Calculated properties

r2SCAN+rVV10 shifted to the HSE06 gap gives C8H13N3O5 in P21 a direct-transition absorption onset at α = 1 × 10⁴ cm⁻¹ of 6.18 eV, a calculated offset of the absorption onset above the band gap of 0.04 eV, a direct-transition absorption onset at α = 10 × 10⁴ cm⁻¹ of 6.20 eV, an absorption coefficient at 589 nm from direct transitions of 0.00 per μm and a η_max of an ideal 0.5 μm thick solar cell (direct transitions only) of 0.0 %. r2SCAN+U shifted to the HSE06 gap gives V3(PO4)2 in P21/c a direct-transition absorption onset at α = 1 × 10⁴ cm⁻¹ of 3.58 eV, a calculated offset of the absorption onset above the band gap of 0.29 eV, a direct-transition absorption onset at α = 10 × 10⁴ cm⁻¹ of 5.60 eV, an absorption coefficient at 589 nm from direct transitions of 0.00 per μm and a η_max of an ideal 0.5 μm thick solar cell (direct transitions only) of 1.0 %. r2SCAN+rVV10 shifted to the HSE06 gap gives PrHBr₂ in #160 (remark: 4f levels left out) a direct-transition absorption onset at α = 1 × 10⁴ cm⁻¹ of 4.62 eV, a calculated offset of the absorption onset above the band gap of 0.00 eV, a direct-transition absorption onset at α = 10 × 10⁴ cm⁻¹ of 4.78 eV, an absorption coefficient at 589 nm from direct transitions of 0.00 per μm and a η_max of an ideal 0.5 μm thick solar cell (direct transitions only) of 0.0 %. r2SCAN+rVV10 shifted to the HSE06 gap gives CsSb₄O₆Cl in #191 a direct-transition absorption onset at α = 1 × 10⁴ cm⁻¹ of 4.27 eV, a calculated offset of the absorption onset above the band gap of 0.34 eV, a direct-transition absorption onset at α = 10 × 10⁴ cm⁻¹ of 4.33 eV, an absorption coefficient at 589 nm from direct transitions of 0.00 per μm and a η_max of an ideal 0.5 μm thick solar cell (direct transitions only) of 0.0 %. r2SCAN+rVV10 shifted to the HSE06 gap predicts that Mg₇SBr₁₂ in #148 has a direct-transition absorption onset at α = 1 × 10⁴ cm⁻¹ of 5.17 eV, a calculated offset of the absorption onset above the band gap of 0.05 eV, a direct-transition absorption onset at α = 10 × 10⁴ cm⁻¹ of 6.06 eV, an absorption coefficient at 589 nm from direct transitions of 0.00 per μm and a η_max of an ideal 0.5 μm thick solar cell (direct transitions only) of 0.0 %. r2SCAN shifted to the HSE06 gap predicts that Pb2P2O7 in P-1 has a direct-transition absorption onset at α = 1 × 10⁴ cm⁻¹ of 5.41 eV, a calculated offset of the absorption onset above the band gap of 0.32 eV, a direct-transition absorption onset at α = 10 × 10⁴ cm⁻¹ of 5.90 eV, an absorption coefficient at 589 nm from direct transitions of 0.00 per μm and a η_max of an ideal 0.5 μm thick solar cell (direct transitions only) of 0.0 %. r2SCAN shifted to the HSE06 gap gives Rb2LuSi4O10F in P21/m a direct-transition absorption onset at α = 1 × 10⁴ cm⁻¹ of 7.06 eV, a calculated offset of the absorption onset above the band gap of 0.36 eV, a direct-transition absorption onset at α = 10 × 10⁴ cm⁻¹ of 8.91 eV, an absorption coefficient at 589 nm from direct transitions of 0.00 per μm and a η_max of an ideal 0.5 μm thick solar cell (direct transitions only) of 0.0 %. r2SCAN+rVV10 shifted to the HSE06 gap predicts that KEu₂I₅ in #14 has a direct-transition absorption onset at α = 1 × 10⁴ cm⁻¹ of 3.60 eV, a calculated offset of the absorption onset above the band gap of 0.15 eV, a direct-transition absorption onset at α = 10 × 10⁴ cm⁻¹ of 4.04 eV, an absorption coefficient at 589 nm from direct transitions of 0.00 per μm and a η_max of an ideal 0.5 μm thick solar cell (direct transitions only) of 0.9 %. r2SCAN+rVV10 shifted to the HSE06 gap predicts that (C₄H₄N₂)(C₂I₂F₄) in #2 has a direct-transition absorption onset at α = 1 × 10⁴ cm⁻¹ of 4.58 eV, a calculated offset of the absorption onset above the band gap of 0.12 eV, a direct-transition absorption onset at α = 10 × 10⁴ cm⁻¹ of 4.99 eV, an absorption coefficient at 589 nm from direct transitions of 0.00 per μm and a η_max of an ideal 0.5 μm thick solar cell (direct transitions only) of 0.0 %. r2SCAN+U shifted to the HSE06 gap predicts that SrCaNiF6 in P-31c has a direct-transition absorption onset at α = 1 × 10⁴ cm⁻¹ of 8.10 eV, a calculated offset of the absorption onset above the band gap of 1.48 eV, a direct-transition absorption onset at α = 10 × 10⁴ cm⁻¹ of 8.41 eV, an absorption coefficient at 589 nm from direct transitions of 0.00 per μm and a η_max of an ideal 0.5 μm thick solar cell (direct transitions only) of 0.0 %. r2SCAN+rVV10 shifted to the HSE06 gap predicts that C11H10N4O3S2 in P-1 has a direct-transition absorption onset at α = 1 × 10⁴ cm⁻¹ of 3.47 eV, a calculated offset of the absorption onset above the band gap of 0.02 eV, a direct-transition absorption onset at α = 10 × 10⁴ cm⁻¹ of 3.59 eV, an absorption coefficient at 589 nm from direct transitions of 0.00 per μm and a η_max of an ideal 0.5 μm thick solar cell (direct transitions only) of 1.3 %. r2SCAN shifted to the HSE06 gap gives LiSnF₃ in #160 a direct-transition absorption onset at α = 1 × 10⁴ cm⁻¹ of 5.21 eV, a calculated offset of the absorption onset above the band gap of 0.32 eV, a direct-transition absorption onset at α = 10 × 10⁴ cm⁻¹ of 5.27 eV, an absorption coefficient at 589 nm from direct transitions of 0.00 per μm and a η_max of an ideal 0.5 μm thick solar cell (direct transitions only) of 0.0 %. r2SCAN+rVV10 shifted to the HSE06 gap gives C₄H₃₂Ca₃O₂₆P₂ in #2 a direct-transition absorption onset at α = 1 × 10⁴ cm⁻¹ of 6.81 eV, a calculated offset of the absorption onset above the band gap of 0.09 eV, a direct-transition absorption onset at α = 10 × 10⁴ cm⁻¹ of 6.91 eV, an absorption coefficient at 589 nm from direct transitions of 0.00 per μm and a η_max of an ideal 0.5 μm thick solar cell (direct transitions only) of 0.0 %. r2SCAN shifted to the HSE06 gap predicts that CaF2 in P42/mnm has a direct-transition absorption onset at α = 1 × 10⁴ cm⁻¹ of 9.16 eV, a calculated offset of the absorption onset above the band gap of 0.18 eV, a direct-transition absorption onset at α = 10 × 10⁴ cm⁻¹ of 9.80 eV, an absorption coefficient at 589 nm from direct transitions of 0.00 per μm and a η_max of an ideal 0.5 μm thick solar cell (direct transitions only) of 0.0 %. r2SCAN shifted to the HSE06 gap gives KNa₂IrN₂ in #58 a direct-transition absorption onset at α = 1 × 10⁴ cm⁻¹ of 3.49 eV, a calculated offset of the absorption onset above the band gap of 0.16 eV, a direct-transition absorption onset at α = 10 × 10⁴ cm⁻¹ of 3.81 eV, an absorption coefficient at 589 nm from direct transitions of 0.00 per μm and a η_max of an ideal 0.5 μm thick solar cell (direct transitions only) of 1.2 %. r2SCAN+rVV10 shifted to the HSE06 gap predicts that C₁₂H₈FN₂O₂V in #2 has a direct-transition absorption onset at α = 1 × 10⁴ cm⁻¹ of 3.57 eV, a calculated offset of the absorption onset above the band gap of 0.10 eV, a direct-transition absorption onset at α = 10 × 10⁴ cm⁻¹ of 3.75 eV, an absorption coefficient at 589 nm from direct transitions of 0.00 per μm and a η_max of an ideal 0.5 μm thick solar cell (direct transitions only) of 1.0 %. r2SCAN+rVV10 shifted to the HSE06 gap predicts that C2H5KN3O3PS2 in P-1 has a direct-transition absorption onset at α = 1 × 10⁴ cm⁻¹ of 4.84 eV, a calculated offset of the absorption onset above the band gap of 0.13 eV, a direct-transition absorption onset at α = 10 × 10⁴ cm⁻¹ of 5.15 eV, an absorption coefficient at 589 nm from direct transitions of 0.00 per μm and a η_max of an ideal 0.5 μm thick solar cell (direct transitions only) of 0.0 %. r2SCAN+rVV10 shifted to the HSE06 gap predicts that CaSe in P63/mmc has a direct-transition absorption onset at α = 1 × 10⁴ cm⁻¹ of 3.86 eV, a calculated offset of the absorption onset above the band gap of 0.69 eV, a direct-transition absorption onset at α = 10 × 10⁴ cm⁻¹ of 4.16 eV, an absorption coefficient at 589 nm from direct transitions of 0.00 per μm and a η_max of an ideal 0.5 μm thick solar cell (direct transitions only) of 0.4 %. r2SCAN+rVV10 shifted to the HSE06 gap gives Zn₂Br₃Cl in #25 a direct-transition absorption onset at α = 1 × 10⁴ cm⁻¹ of 4.45 eV, a calculated offset of the absorption onset above the band gap of 0.13 eV, a direct-transition absorption onset at α = 10 × 10⁴ cm⁻¹ of 5.51 eV, an absorption coefficient at 589 nm from direct transitions of 0.00 per μm and a η_max of an ideal 0.5 μm thick solar cell (direct transitions only) of 0.0 %. r2SCAN shifted to the HSE06 gap predicts that Rb₂LiFeH₆ in #164 has a direct-transition absorption onset at α = 1 × 10⁴ cm⁻¹ of 4.40 eV, a calculated offset of the absorption onset above the band gap of 0.89 eV, a direct-transition absorption onset at α = 10 × 10⁴ cm⁻¹ of 6.65 eV, an absorption coefficient at 589 nm from direct transitions of 0.00 per μm and a η_max of an ideal 0.5 μm thick solar cell (direct transitions only) of 0.1 %. r2SCAN shifted to the HSE06 gap gives MnAlPa₂O₈ in #12 a direct-transition absorption onset at α = 1 × 10⁴ cm⁻¹ of 3.54 eV, a calculated offset of the absorption onset above the band gap of 0.20 eV, a direct-transition absorption onset at α = 10 × 10⁴ cm⁻¹ of 4.60 eV, an absorption coefficient at 589 nm from direct transitions of 0.00 per μm and a η_max of an ideal 0.5 μm thick solar cell (direct transitions only) of 1.0 %. r2SCAN shifted to the HSE06 gap gives K₄CuNp₃O₁₂ in #139 a direct-transition absorption onset at α = 1 × 10⁴ cm⁻¹ of 3.34 eV, a calculated offset of the absorption onset above the band gap of 0.41 eV, a direct-transition absorption onset at α = 10 × 10⁴ cm⁻¹ of 3.38 eV, an absorption coefficient at 589 nm from direct transitions of 0.00 per μm and a η_max of an ideal 0.5 μm thick solar cell (direct transitions only) of 0.8 %. r2SCAN shifted to the HSE06 gap gives BaZn₂(SeO₃)₂Cl₂ in #166 a direct-transition absorption onset at α = 1 × 10⁴ cm⁻¹ of 5.81 eV, a calculated offset of the absorption onset above the band gap of 0.12 eV, a direct-transition absorption onset at α = 10 × 10⁴ cm⁻¹ of 6.26 eV, an absorption coefficient at 589 nm from direct transitions of 0.00 per μm and a η_max of an ideal 0.5 μm thick solar cell (direct transitions only) of 0.0 %. r2SCAN+rVV10 shifted to the HSE06 gap gives Na2LiCdBr5 in Cmc21 a direct-transition absorption onset at α = 1 × 10⁴ cm⁻¹ of 4.41 eV, a calculated offset of the absorption onset above the band gap of 0.28 eV, a direct-transition absorption onset at α = 10 × 10⁴ cm⁻¹ of 4.97 eV, an absorption coefficient at 589 nm from direct transitions of 0.00 per μm and a η_max of an ideal 0.5 μm thick solar cell (direct transitions only) of 0.0 %. r2SCAN+U shifted to the HSE06 gap predicts that Ba₂Co(SeO₃)₂Cl₂ in #58 has a direct-transition absorption onset at α = 1 × 10⁴ cm⁻¹ of 5.24 eV, a calculated offset of the absorption onset above the band gap of 0.39 eV, a direct-transition absorption onset at α = 10 × 10⁴ cm⁻¹ of 5.96 eV, an absorption coefficient at 589 nm from direct transitions of 0.00 per μm and a η_max of an ideal 0.5 μm thick solar cell (direct transitions only) of 0.0 %. r2SCAN shifted to the HSE06 gap predicts that TlPa(BO₃)₂ in #15 has a direct-transition absorption onset at α = 1 × 10⁴ cm⁻¹ of 5.01 eV, a calculated offset of the absorption onset above the band gap of 0.27 eV, a direct-transition absorption onset at α = 10 × 10⁴ cm⁻¹ of 5.31 eV, an absorption coefficient at 589 nm from direct transitions of 0.00 per μm and a η_max of an ideal 0.5 μm thick solar cell (direct transitions only) of 0.0 %. r2SCAN+U shifted to the HSE06 gap gives SrZnNi₂F₈ in #65 a direct-transition absorption onset at α = 1 × 10⁴ cm⁻¹ of 6.36 eV, a calculated offset of the absorption onset above the band gap of 0.12 eV, a direct-transition absorption onset at α = 10 × 10⁴ cm⁻¹ of 6.62 eV, an absorption coefficient at 589 nm from direct transitions of 0.00 per μm and a η_max of an ideal 0.5 μm thick solar cell (direct transitions only) of 0.0 %. r2SCAN shifted to the HSE06 gap predicts that CaHfGeO₅ in #15 has a direct-transition absorption onset at α = 1 × 10⁴ cm⁻¹ of 5.82 eV, a calculated offset of the absorption onset above the band gap of 0.19 eV, a direct-transition absorption onset at α = 10 × 10⁴ cm⁻¹ of 6.80 eV, an absorption coefficient at 589 nm from direct transitions of 0.00 per μm and a η_max of an ideal 0.5 μm thick solar cell (direct transitions only) of 0.0 %. r2SCAN+rVV10 shifted to the HSE06 gap predicts that C₆H₆AgClN₄O₄ in #2 has a direct-transition absorption onset at α = 1 × 10⁴ cm⁻¹ of 4.86 eV, a calculated offset of the absorption onset above the band gap of 0.11 eV, a direct-transition absorption onset at α = 10 × 10⁴ cm⁻¹ of 5.04 eV, an absorption coefficient at 589 nm from direct transitions of 0.00 per μm and a η_max of an ideal 0.5 μm thick solar cell (direct transitions only) of 0.0 %. r2SCAN shifted to the HSE06 gap predicts that BaRh(SO₄)₂ in #2 has a direct-transition absorption onset at α = 1 × 10⁴ cm⁻¹ of 3.75 eV, a calculated offset of the absorption onset above the band gap of 0.21 eV, a direct-transition absorption onset at α = 10 × 10⁴ cm⁻¹ of 6.09 eV, an absorption coefficient at 589 nm from direct transitions of 0.00 per μm and a η_max of an ideal 0.5 μm thick solar cell (direct transitions only) of 0.4 %. r2SCAN shifted to the HSE06 gap gives Ba₃Te₂O₉ in #194 a direct-transition absorption onset at α = 1 × 10⁴ cm⁻¹ of 4.83 eV, a calculated offset of the absorption onset above the band gap of 0.34 eV, a direct-transition absorption onset at α = 10 × 10⁴ cm⁻¹ of 5.57 eV, an absorption coefficient at 589 nm from direct transitions of 0.00 per μm and a η_max of an ideal 0.5 μm thick solar cell (direct transitions only) of 0.0 %. r2SCAN shifted to the HSE06 gap gives Pa(SO₄)₂Cl in #164 a direct-transition absorption onset at α = 1 × 10⁴ cm⁻¹ of 3.36 eV, a calculated offset of the absorption onset above the band gap of 0.16 eV, a direct-transition absorption onset at α = 10 × 10⁴ cm⁻¹ of 3.55 eV, an absorption coefficient at 589 nm from direct transitions of 0.00 per μm and a η_max of an ideal 0.5 μm thick solar cell (direct transitions only) of 1.8 %.